Computed values

| compound | case | theory | remark | result |
|---|---|---|---|---|
| ordinary bond between two As atoms in the near-interface region of Al$_{2}$O$_{3}$ on (001)-oriented, As-terminated In$_{0.5}$Ga$_{0.5}$As | 1.2 Å into the In0.5Ga0.5As from interface 1, the upper As-terminated (001) face of In0.5Ga0.5As against Al2O3, total charge 0, reaction: among the atoms of As-As + HCl, a step that breaks As-As and As-H and forms As-As and As-H | HISS | one path at one site in one model; not checked against measurements | relative energy of the initial state (zero: separated neutral site and HCl gas molecule) -0.83 eV; energy change from the isolated neutral site and gaseous HCl to the final state -1.66 eV |
| a regular Si-N bond near the interface of nitrided SiO2 on Si(001) | 1.5 Å into the amorphous SiO2 from interface 1, total charge 0, reaction: Si-N + HCl → Si-Cl + H-N | RPBE | one path at one site in one model; may include a change elsewhere in the stack; not checked against measurements | relative energy of the initial state (zero: separated neutral site and HCl gas molecule) 1.69 eV; transition-state energy relative to the isolated neutral site and gas-phase HCl 4.45 eV; energy change from the isolated neutral site and gaseous HCl to the final state 2.37 eV |